Computed values

Formula, Case, Functional, Remark, Result
"aqueous cleavage of the Zn-O bond of Zn(OH)(H2O)2-OGa(OH)2(H2O) (a cluster model of an oxide of In, Ga, Zn or Sn, such as IGZO or ITO) by water", "pure-water hydrolysis, 3 explicit water molecules added", ωB97M-V/C-PCM//B3LYP-D4, "this method missed its lab check; the metal has fewer neighbors than in many solids, so may react far more easily than its film; the metal may hold too few waters; ωB97M-V's barriers on metals are below measured ones; forms with a further bridge, which can be much lower, were left out", Gibbs free energy of activation ΔG‡ at 25 °C for the greatest climb from the reactants or any previously reached minimum 38.3 kJ/mol; log10 of the Eyring rate constant per bond (s⁻¹) in pure water at 25 °C 6.1
Si–O bond cleavage in Si(OH)3-OSi(OSiH3)3 (a cluster model of SiO2) by HF in aqueous solution, "3 additional explicit water molecules, 1 M etchant, associative pathway, not the lowest path found", r2SCAN-D4/SMD//B3LYP-D4, this method missed its lab check, Gibbs free energy of activation ΔG‡ at 25 °C for the greatest climb from the reactants or any previously reached minimum 55.0 kJ/mol
aqueous cleavage of the Si-H bond of Si(SiH3)3-H (a cluster model of silicon) by HF with acetic acid, "direct mechanism with no adduct intermediate, 3 additional explicit waters, preformed etchant complex at 1 mol/L", r2SCAN-D4/SMD//B3LYP-D4, this method missed its lab check, Gibbs free energy of activation ΔG‡ at 25 °C for the greatest climb from the reactants or any previously reached minimum 81.1 kJ/mol; per-bond log10 TST rate (rate in s⁻¹) for 1 M preassociated etchant at T = 25 °C -1.4
HF-induced Ge–H bond breaking in the SiGe model cluster Ge(SiH3)2F–H in water, "1 M etchant, 3 more waters treated explicitly, associative channel", LC-ωPBE-D3(BJ)/SMD//B3LYP-D4, this method missed its lab check; ωB97M-V's barriers for Ge and SiGe are far above those from measured etch rates, Gibbs free energy of activation ΔG‡ at 25 °C for the greatest climb from the reactants or any previously reached minimum 127.3 kJ/mol; log10 of the pseudo-first-order Eyring rate constant per bond in s⁻¹ at 25 °C and 1 mol/L etchant -9.5